## VCr₂Mn₃ [P4/mmm], W substitutional on Cr (W(Cr)), on 1 of 8 sublattice sites
r²SCAN+rVV10 results
remark: doubtful: it includes the strain energy of another functional's geometry
substitution energy: 0.0 eV